[HSE06 hybrid DFT] RbCuO2(100) (No. 15), 9.6-Å-thick slab: theoretical minimum direct band gap = 2.133 eV
[HSE03] SrAu2SnS4 (No. 23): theoretical minimum direct band gap = 2.122 eV